- C₁₁H₁₁N₃S₂ (space group P1̄, No. 2): r2SCAN+rVV10 mean Bader charge (C) 0.23 e, mean Bader charge (H) 0.06 e, mean Bader charge (N) -1.28 e, mean Bader charge (S) 0.35 e
- RbSr₂F₆ (space group Fmmm, No. 69): r²SCAN mean Bader charge (Rb) 0.91 e, mean Bader charge (Sr) 1.72 e, mean Bader charge (F) -0.73 e
- CsUP3O11 (space group P21/c): r²SCAN mean Bader charge (Cs) 0.93 e, mean Bader charge (U) 3.18 e, mean Bader charge (P) 3.88 e, mean Bader charge (O) -1.43 e
- Y₂Zn₇Al (space group P4̄m2, No. 115): r²SCAN mean Bader charge (Y) 1.69 e, mean Bader charge (Zn) -0.61 e, mean Bader charge (Al) 0.91 e
- Sr₂Pd₂Sn (space group Fdd2, No. 43): r²SCAN mean Bader charge (Sr) 1.34 e, mean Bader charge (Pd) -1.06 e, mean Bader charge (Sn) -0.56 e
- Ti₆CS₂ (space group C2/m, No. 12): r²SCAN mean Bader charge (Ti) 0.94 e, mean Bader charge (C) -2.10 e, mean Bader charge (S) -1.76 e
- Ni6IrPt (space group P4/mmm): r²SCAN mean Bader charge (Ni) 0.21 e, mean Bader charge (Ir) -0.55 e, mean Bader charge (Pt) -0.70 e
- Y3RuGa3Sn2 (space group P-62m): r²SCAN mean Bader charge (Y) 1.61 e, mean Bader charge (Ru) -1.28 e, mean Bader charge (Ga) -0.20 e, mean Bader charge (Sn) -1.48 e
- MgMo₂O₂(PO₄)₂ (space group P1̄, No. 2): r2SCAN+U mean Bader charge (Mg) 1.77 e, mean Bader charge (Mo) 2.42 e, mean Bader charge (P) 3.90 e, mean Bader charge (O) -1.44 e
- V₅RhPd₄ (space group P4/mmm, No. 123): r²SCAN mean Bader charge (V) 0.97 e, mean Bader charge (Rh) -1.07 e, mean Bader charge (Pd) -0.94 e
- MgPt₅Sb (space group P4/mmm, No. 123): r²SCAN mean Bader charge (Mg) 1.67 e, mean Bader charge (Pt) -0.52 e, mean Bader charge (Sb) 0.93 e
- Na₂Cu₂TiTe₄ (space group C2/m, No. 12): r2SCAN+rVV10 mean Bader charge (Na) 0.86 e, mean Bader charge (Cu) 0.17 e, mean Bader charge (Ti) 1.53 e, mean Bader charge (Te) -0.90 e
- Na₂OsCdH₆ (space group P3̄m1, No. 164): r²SCAN mean Bader charge (Na) 0.86 e, mean Bader charge (Os) 0.08 e, mean Bader charge (Cd) 0.64 e, mean Bader charge (H) -0.41 e
- C3H10ClNO3 (space group P212121): r2SCAN+rVV10 mean Bader charge (C) 0.66 e, mean Bader charge (H) 0.36 e, mean Bader charge (O) -1.23 e, mean Bader charge (N) -1.17 e, mean Bader charge (Cl) -0.75 e
- LaICl₂ (space group P2₁/m, No. 11): r2SCAN+rVV10 mean Bader charge (La) 2.05 e, mean Bader charge (I) -0.60 e, mean Bader charge (Cl) -0.73 e
- Y₃Pt₂Sn₃ (space group Cmcm, No. 63): r²SCAN mean Bader charge (Y) 1.69 e, mean Bader charge (Pt) -1.78 e, mean Bader charge (Sn) -0.51 e
- Sr₂Pt (space group Pnnm, No. 58): r²SCAN mean Bader charge (Sr) 1.17 e, mean Bader charge (Pt) -2.33 e
- MnGaAl₃ (space group Imma, No. 74): r²SCAN mean Bader charge (Mn) -1.40 e, mean Bader charge (Ga) -0.48 e
- MgPd₂Bi (space group Fm3̄m, No. 225): r²SCAN mean Bader charge (Mg) 1.61 e, mean Bader charge (Pd) -0.87 e, mean Bader charge (Bi) 0.14 e
- RaSnF4 (space group P4/nmm): r2SCAN+rVV10 mean Bader charge (Ra) 1.77 e, mean Bader charge (Sn) 1.56 e, mean Bader charge (F) -0.83 e
- TaNbSn (space group I4mm): r²SCAN mean Bader charge (Ta) 0.22 e, mean Bader charge (Nb) 0.32 e, mean Bader charge (Sn) -0.54 e
- Cs2Sr2(CO3)3 (space group I213): r²SCAN mean Bader charge (Cs) 0.89 e, mean Bader charge (Sr) 1.69 e, mean Bader charge (C) 2.31 e, mean Bader charge (O) -1.34 e
- Y₆Ru₅Ga (space group Immm, No. 71): r²SCAN mean Bader charge (Y) 1.51 e, mean Bader charge (Ru) -1.60 e, mean Bader charge (Ga) -1.10 e
- BaHoAgSe₃ (space group Cmcm, No. 63): r2SCAN+rVV10 mean Bader charge (Ag) 0.12 e, mean Bader charge (Ba) 1.46 e, mean Bader charge (Ho) 1.89 e, mean Bader charge (Se) -1.16 e